Computed values

Formula  Symmetry  Case  Method  Result
Ca6SnO8  Fm-3m  Fe substituting for Sn, 1 in 4  DFT (r2SCAN)  total magnetic moment per cell 2 Bohr magnetons; maximum spin magnetic moment on a single atom 1.905 Bohr magnetons
YP5  P21/m, monoclinic  (001) surface plane, film thickness 15.5 Å  DFT (r2SCAN)  vacuum work function 3.88 eV
CoPtNi2  P4/mmm, tetragonal  Fe-for-Ni substitution (FeNi), Fe doping level: 25%  WC  density of states within about 0.4 eV of the Fermi energy 1.164 states/eV per atom; electron spin polarization in an energy window around EF -50.31 %; total magnetic moment per cell 8.937 Bohr magnetons; maximum spin magnetic moment on a single atom 2.783 Bohr magnetons
ZrP  R3m  Sb substituting for P (site 2 of 2), 1 in 14  DFT (PBEsol)  substitution energy E_sub 2.76 eV